Calculations on the recoil ejection of Mo from the surface of initially adsorbate-free Mo(100) slab with S added at an areal density of 7.6 nm⁻² (kick along the outward normal to the Mo atom, which has 9 Mo-Mo and 4 Mo-S bonds to the surface and lies 1.25 Å below the highest atom, 0.79 nm² cell at 0 K) with r2SCAN molecular dynamics (remark: not checked against measurements) yield an outward kinetic energy of escaped molybdenum (estimated, 8.432 eV recoil) of 0.07 eV, an outward kinetic energy of escaped molybdenum (estimated, 8.896 eV recoil) of 0.50 eV and an outward kinetic energy of escaped molybdenum (estimated, 9.802 eV recoil) of 1.47 eV.